Simulation summary

[r2SCAN] Pd2IBrCl2 (Pc): calculated offset of the lowest direct gap above the band gap E_g in a free-standing single layer = 0.07 eV, ionisation energy of a free-standing layer = 6.24 eV, vacuum level difference across the freestanding monolayer = 1.00 eV, calculated E_g(monolayer) − E_g(bulk) = 0.36 eV, areal magnetization of an isolated monolayer = 0 μB per nm²
[r2SCAN+rVV10] MoNbO5Cl (Pm): calculated offset of the lowest direct gap above the band gap E_g in a free-standing single layer = 0.52 eV, ionisation energy of a free-standing layer = 8.44 eV, vacuum level difference across the freestanding monolayer = 0.37 eV, calculated E_g(monolayer) − E_g(bulk) = -0.03 eV, areal magnetization of an isolated monolayer = 0 μB per nm²
[rev-vdW-DF2] TlBiSeI2 (P21/m): calculated offset of the lowest direct gap above the band gap E_g in a free-standing single layer = 0.00 eV, ionisation energy of a free-standing layer = 6.05 eV, vacuum level difference across the freestanding monolayer = 0.00 eV, calculated E_g(monolayer) − E_g(bulk) = 0.04 eV, areal magnetization of an isolated monolayer = 0 μB per nm²
[optB86b-vdW] CdNH3I2 (Cm): calculated offset of the lowest direct gap above the band gap E_g in a free-standing single layer = 0.02 eV, ionisation energy of a free-standing layer = 5.38 eV, vacuum level difference across the freestanding monolayer = 2.82 eV, calculated E_g(monolayer) − E_g(bulk) = 0.05 eV, areal magnetization of an isolated monolayer = 0 μB per nm²
[optB86b-vdW] Si2HBr (P3m1): calculated offset of the lowest direct gap above the band gap E_g in a free-standing single layer = 0.00 eV, ionisation energy of a free-standing layer = 5.36 eV, vacuum level difference across the freestanding monolayer = 0.75 eV, calculated E_g(monolayer) − E_g(bulk) = 0.04 eV, areal magnetization of an isolated monolayer = 0 μB per nm²
[r2SCAN] LiGa2S2Br (P3m1): calculated offset of the lowest direct gap above the band gap E_g in a free-standing single layer = 0.00 eV, ionisation energy of a free-standing layer = 6.21 eV, vacuum level difference across the freestanding monolayer = 2.97 eV, calculated E_g(monolayer) − E_g(bulk) = -0.93 eV, areal magnetization of an isolated monolayer = 0 μB per nm²
[r2SCAN+rVV10] LuSCl (Pmmn), orbitals: Cl Lu S: calculated offset of the lowest direct gap above the band gap E_g in a free-standing single layer = 0.00 eV, ionisation energy of a free-standing layer = 7.02 eV, vacuum level difference across the freestanding monolayer = 0.00 eV, calculated E_g(monolayer) − E_g(bulk) = 0.19 eV, areal magnetization of an isolated monolayer = 0 μB per nm²
[rev-vdW-DF2] PbFCl-type calcium fluorobromide (P4/nmm): calculated offset of the lowest direct gap above the band gap E_g in a free-standing single layer = 0.06 eV, ionisation energy of a free-standing layer = 7.66 eV, vacuum level difference across the freestanding monolayer = 0.00 eV, calculated E_g(monolayer) − E_g(bulk) = 0.17 eV, areal magnetization of an isolated monolayer = 0 μB per nm²